Calculated properties

When Hf2AuZn2 (P4/mbm) is calculated with r2SCAN, the states at the Fermi level per eV per atom of its element (Hf 5d) is 0.92, the states at the Fermi level per eV per atom of its element (Au 5d) is 0.096 and the states at the Fermi level per eV per atom of its element (Zn 3d) is 0.022. When the yttrium zinc sulfide Y₄ZnS₂ (Cmcm, #63) is calculated with r2SCAN, the states at the Fermi level per eV per atom of its element (Y 4d) is 1.08, the states at the Fermi level per eV per atom of its element (Zn 3d) is 0.020 and the states at the Fermi level per eV per atom of its element (S 3p) is 0.074. We ran r2SCAN on SrCoRhAs2 (I-4m2) and found that its states at the Fermi level per eV per atom of its element (Sr 4d) is 0.34, its states at the Fermi level per eV per atom of its element (Co 3d) is 0.57, its states at the Fermi level per eV per atom of its element (Rh 4d) is 0.43, its states at the Fermi level per eV per atom of its element (As 4s) is 0.020 and its states at the Fermi level per eV per atom of its element (As 4p) is 0.29. When Zr₄TiCu intermetallic (P4/mmm, #123) is calculated with r2SCAN, the states at the Fermi level per eV per atom of its element (Zr 4d) is 0.82, the states at the Fermi level per eV per atom of its element (Ti 3d) is 1.29 and the states at the Fermi level per eV per atom of its element (Cu 3d) is 0.096. We ran r2SCAN+rVV10 on the yttrium bismuth selenide Y₃BiSe₂ (P3̄m1, #164) and found that its states at the Fermi level per eV per atom of its element (Y 4d) is 0.64, its states at the Fermi level per eV per atom of its element (Bi 6s) is 0.005, its states at the Fermi level per eV per atom of its element (Bi 6p) is 0.089 and its states at the Fermi level per eV per atom of its element (Se 4p) is 0.061. We ran r2SCAN on Tm₅Ni₂In₄ intermetallic (Pbam, #55) and found that its states at the Fermi level per eV per atom of its element (Tm 5d) is 0.67, its states at the Fermi level per eV per atom of its element (Ni 3d) is 0.27, its states at the Fermi level per eV per atom of its element (In 5s) is 0.031 and its states at the Fermi level per eV per atom of its element (In 5p) is 0.35. When the strontium rhodium gold nitride Sr₆RhAu₂N (P2₁/c, #14) is calculated with r2SCAN, the states at the Fermi level per eV per atom of its element (Sr 4d) is 0.45, the states at the Fermi level per eV per atom of its element (Rh 4d) is 0.17, the states at the Fermi level per eV per atom of its element (Au 5d) is 0.027 and the states at the Fermi level per eV per atom of its element (N 2p) is 0.29. When Hf2FeCo2 (Immm) is calculated with r2SCAN, the states at the Fermi level per eV per atom of its element (Hf 5d) is 0.73, the states at the Fermi level per eV per atom of its element (Fe 3d) is 0.43 and the states at the Fermi level per eV per atom of its element (Co 3d) is 0.72. We ran r2SCAN on ZrTaFeRu (P4mm) and found that its states at the Fermi level per eV per atom of its element (Zr 4d) is 0.44, its states at the Fermi level per eV per atom of its element (Ta 5d) is 0.47, its states at the Fermi level per eV per atom of its element (Fe 3d) is 0.44 and its states at the Fermi level per eV per atom of its element (Ru 4d) is 0.24. We ran r2SCAN on Pd2CuZn9 (P-1) and found that its states at the Fermi level per eV per atom of its element (Pd 4d) is 0.16, its states at the Fermi level per eV per atom of its element (Cu 3d) is 0.068 and its states at the Fermi level per eV per atom of its element (Zn 3d) is 0.006. We ran r2SCAN on HfCoNiPt intermetallic (Pmmm, #47) and found that its states at the Fermi level per eV per atom of its element (Hf 5d) is 0.074, its states at the Fermi level per eV per atom of its element (Co 3d) is 0.59, its states at the Fermi level per eV per atom of its element (Ni 3d) is 0.32 and its states at the Fermi level per eV per atom of its element (Pt 5d) is 0.15. When the yttrium rhodium silicide YRh₂Si₂ (P4/nmm, #129) is calculated with r2SCAN, the states at the Fermi level per eV per atom of its element (Y 4d) is 0.78, the states at the Fermi level per eV per atom of its element (Rh 4d) is 0.39 and the states at the Fermi level per eV per atom of its element (Si 3p) is 0.38. We ran r2SCAN on VMnAlB2 (Amm2) and found that its states at the Fermi level per eV per atom of its element (V 3d) is 1.30, its states at the Fermi level per eV per atom of its element (Mn 3d) is 0.78, its states at the Fermi level per eV per atom of its element (Al 3p) is 0.11 and its states at the Fermi level per eV per atom of its element (B 2p) is 0.098. When ZnBi intermetallic (P6₃/mmc, #194) is calculated with r2SCAN+rVV10, the states at the Fermi level per eV per atom of its element (Zn 3d) is 0.009, the states at the Fermi level per eV per atom of its element (Bi 6s) is 0.017 and the states at the Fermi level per eV per atom of its element (Bi 6p) is 0.49. When Ta5W11 (Pm) is calculated with r2SCAN, the states at the Fermi level per eV per atom of its element (Ta 5d) is 0.31 and the states at the Fermi level per eV per atom of its element (W 5d) is 0.27. We ran r2SCAN on LaIn₂Pb intermetallic (P4/mmm, #123) and found that its states at the Fermi level per eV per atom of its element (La 5d) is 0.57, its states at the Fermi level per eV per atom of its element (La 4f) is 0.15, its states at the Fermi level per eV per atom of its element (In 5s) is 0.088, its states at the Fermi level per eV per atom of its element (In 5p) is 0.38, its states at the Fermi level per eV per atom of its element (Pb 6s) is 0.067 and its states at the Fermi level per eV per atom of its element (Pb 6p) is 0.30. When the zirconium silver germanide Zr₂AgGe₂ (P4/mbm, #127) is calculated with r2SCAN, the states at the Fermi level per eV per atom of its element (Zr 4d) is 0.57, the states at the Fermi level per eV per atom of its element (Ag 4d) is 0.044, the states at the Fermi level per eV per atom of its element (Ge 4s) is 0.006 and the states at the Fermi level per eV per atom of its element (Ge 4p) is 0.099. When Ca2Rh3 (Cmce) is calculated with r2SCAN, the states at the Fermi level per eV per atom of its element (Ca 3d) is 0.12 and the states at the Fermi level per eV per atom of its element (Rh 4d) is 0.79. When Ba3PdZn3 (C2/m) is calculated with r2SCAN, the states at the Fermi level per eV per atom of its element (Ba 5d) is 0.90, the states at the Fermi level per eV per atom of its element (Pd 4d) is 0.11 and the states at the Fermi level per eV per atom of its element (Zn 3d) is 0.005. When La2Ni3 (Cmce) is calculated with r2SCAN, the states at the Fermi level per eV per atom of its element (La 5d) is 0.91, the states at the Fermi level per eV per atom of its element (La 4f) is 0.084 and the states at the Fermi level per eV per atom of its element (Ni 3d) is 0.50. We ran r2SCAN on SrMg₃Pt intermetallic (P2₁/m, #11) and found that its states at the Fermi level per eV per atom of its element (Sr 4d) is 0.62 and its states at the Fermi level per eV per atom of its element (Pt 5d) is 0.14. When Sc₅CS₄ (I4/m, #87) is calculated with r2SCAN, the states at the Fermi level per eV per atom of its element (Sc 3d) is 0.77, the states at the Fermi level per eV per atom of its element (C 2p) is 0.057 and the states at the Fermi level per eV per atom of its element (S 3p) is 0.056. We ran r2SCAN on Sc3IrGa2Al3 (P-62m) and found that its states at the Fermi level per eV per atom of its element (Sc 3d) is 0.43, its states at the Fermi level per eV per atom of its element (Ir 5d) is 0.23, its states at the Fermi level per eV per atom of its element (Ga 4s) is 0.007, its states at the Fermi level per eV per atom of its element (Ga 4p) is 0.24 and its states at the Fermi level per eV per atom of its element (Al 3p) is 0.22. When Ti2CuB2 (Cmmm) is calculated with r2SCAN, the states at the Fermi level per eV per atom of its element (Ti 3d) is 0.63, the states at the Fermi level per eV per atom of its element (Cu 3d) is 0.16 and the states at the Fermi level per eV per atom of its element (B 2p) is 0.087. We ran r2SCAN on CaLa4Pt4 (I4/m) and found that its states at the Fermi level per eV per atom of its element (Ca 3d) is 0.40, its states at the Fermi level per eV per atom of its element (La 5d) is 0.80, its states at the Fermi level per eV per atom of its element (La 4f) is 0.10 and its states at the Fermi level per eV per atom of its element (Pt 5d) is 0.068. When the niobium platinum nitride Nb₃Pt₂N (P4₁32, #213) is calculated with r2SCAN, the states at the Fermi level per eV per atom of its element (Nb 4d) is 0.91, the states at the Fermi level per eV per atom of its element (Pt 5d) is 0.47 and the states at the Fermi level per eV per atom of its element (N 2p) is 0.099. When the lanthanum platinum indium germanide La₂Pt₄InGe₃ (P4̄m2, #115) is calculated with r2SCAN, the states at the Fermi level per eV per atom of its element (Ge 4p) is 0.41. We ran r2SCAN on MgNbPd₄ intermetallic (C2/m, #12) and found that its states at the Fermi level per eV per atom of its element (Nb 4d) is 1.19 and its states at the Fermi level per eV per atom of its element (Pd 4d) is 0.27. We ran r2SCAN on the lanthanum manganese phosphide LaMn₄P₁₂ (Im3̄, #204) and found that its states at the Fermi level per eV per atom of its element (La 5d) is 0.18, its states at the Fermi level per eV per atom of its element (La 4f) is 0.069, its states at the Fermi level per eV per atom of its element (Mn 3d) is 0.73 and its states at the Fermi level per eV per atom of its element (P 3p) is 0.097. When MgCuSn2As4 (I-4) is calculated with r2SCAN+rVV10, the states at the Fermi level per eV per atom of its element (Cu 3d) is 0.54, the states at the Fermi level per eV per atom of its element (Sn 5s) is 0.011, the states at the Fermi level per eV per atom of its element (Sn 5p) is 0.097, the states at the Fermi level per eV per atom of its element (As 4s) is 0.017 and the states at the Fermi level per eV per atom of its element (As 4p) is 0.61. When TiPd₄Sn intermetallic (C2/m, #12) is calculated with r2SCAN, the states at the Fermi level per eV per atom of its element (Ti 3d) is 1.06, the states at the Fermi level per eV per atom of its element (Pd 4d) is 0.26, the states at the Fermi level per eV per atom of its element (Sn 5s) is 0.087 and the states at the Fermi level per eV per atom of its element (Sn 5p) is 0.43. We ran r2SCAN on the titanium molybdenum aluminum carbide Ti₄Mo₂Al₃C₃ (C2/c, #15) and found that its states at the Fermi level per eV per atom of its element (Ti 3d) is 0.54, its states at the Fermi level per eV per atom of its element (Mo 4d) is 0.59, its states at the Fermi level per eV per atom of its element (Al 3p) is 0.12 and its states at the Fermi level per eV per atom of its element (C 2p) is 0.064.